First-principles data

At the HSE06-D3(BJ) on r²SCAN+rVV10 geometries level, free-standing graphene with a four-atom hole (one C and its three neighbours) (in a periodic sheet of 68 atoms) (remark: the spin state depends on the k-mesh) shows a net spin magnetic moment μ_s of 1 μB.

According to r2SCAN, an O atom (bonded to 1 In, 2 Ga and 1 Zn; 3.01 Å from the defect) at interstitial H (charge -1; as H on metal; nearest metals Ga at 1.5 Å, Ga at 2.7 Å, Ga at 2.8 Å, Ga at 3.2 Å and Zn at 3.3 Å) in InGaZnO4 (amorphous, low density, 5.53 g/cm³) (remark: not checked against measurements; a learned potential made the glass; usually not the lowest form at this charge; includes a lasting rearrangement of the glass; without the cell's charged background, about 0.2 eV higher per unit of positive charge; with the core hole its sign may differ) has an O 1s XPS binding energy shift (initial-state approximation) referenced to the mean of all O sites in the defect-free film of 0.62 eV and a defect-induced initial-state shift in the O 1s binding energy of the same atom of -0.36 eV.